Computed values

InBr<sub>3</sub> (space group No. 12), 2D form, 2 layers thick; PBE; ionization energy: 7.20 eV
tetragonal WSi<sub>2</sub>(001), 3.9 Å slab; PBEsol; work function: 4.56 eV; vs experimental value: WSi2 (I4/mmm): work function 4.62 eV
ordered In<sub>0.2</sub>Ga<sub>0.4</sub>Al<sub>0.4</sub>Sb(11-20) (space group No. 160), 8.9 Å slab; PBE+D4 (remark: doubtful: it includes the strain energy of another functional's geometry); surface energy: 0.63 J/m²
fcc Pd(001), 11.6 Å slab; PBE; work function: 5.12 eV; vs experimental value: Pd (Fm-3m): work function 4.99 eV (value at 0 K, vacuum thermionic emission)
AlSb (space group No. 216), V<sub>Sb</sub><sup>×</sup>, 32-site supercell; PBE; mean outward shift of the defect site's first shell of neighbours: -0.301 Å; largest shift of a host atom: 0.301 Å
cubic Ag<sub>2</sub>O(111) (space group No. 224), 11.1 Å slab; LAK; ionization energy: 5.25 eV
NaPdPb (space group No. 69); PBE; theoretical band gap: 0.00 eV
wulfenite (PbMoO<sub>4</sub>), (001) surface, 6.2 Å slab; r2SCAN+rVV10; electron affinity: 3.94 eV